Calculated properties

VTa5N10 (Amm2, no. 38) / DFT (r2SCAN) / average distance from V to its 6 nearest neighbors 2.003 angstrom
CrV7C4O4 (Cm, no. 8) / DFT (PBEsol) / average distance from V to its 6 nearest neighbors 2.080 angstrom / average distance from Cr to its 6 nearest neighbors 2.103 angstrom
VGe3O8 (Immm) / DFT (r2SCAN) / average distance from V to its 6 nearest neighbors 1.918 angstrom
WV2MoSe8 (Cm) / rev-vdW-DF2 / average distance from V to its 6 nearest neighbors 2.484 angstrom / average distance from Mo to its 6 nearest neighbors 2.546 angstrom
VNb3S8 (Imm2, no. 44) / r²SCAN+D3(BJ) / average distance from V to its 6 nearest neighbors 2.406 angstrom
SnV2S6 (C2/m) / r²SCAN+D3(BJ) / average distance from V to its 6 nearest neighbors 2.387 angstrom
V3NbO10 (P1, no. 1) / DFT (r2SCAN) / average distance from V to its 6 nearest neighbors 1.937 angstrom
Mn2VTiS8 (P-1, no. 2) / r²SCAN+rVV10 / average distance from V to its 6 nearest neighbors 2.368 angstrom
CrVGe2O8 (Imm2, no. 44) / DFT (r2SCAN) / average distance from V to its 6 nearest neighbors 1.895 angstrom
MnVSn2Se8 (P-1) / r²SCAN+rVV10 (remark: not the ground state) / average distance from V to its 6 nearest neighbors 2.547 angstrom